DFT results

carbon (C) [Fd-3m, #227], H-N pair (H(i)–N(C)), defect charge +1, point group C3v | PBEsol at r2SCAN's lattice | length of the defect's H-N bond 1.096 Å
aluminium nitride (AlN), H-Y pair (H(i)–Y(Al)), charge state +1, Cs symmetry | r2SCAN | length of the defect's H-N bond 1.022 Å | H···N distance from the defect H atom to the nearest acceptor it points toward 2.108 Å | total magnetic moment (spin contribution) 0 μB